Simulation summary

Formula; Symmetry; Functional; Mean atomic volume [Å^3/atom]
trigonal GaB2As3; P3m1; MACE-MPA-0 (machine-learned potential); 17
orthorhombic Mg2BaO3; Immm; WC; 13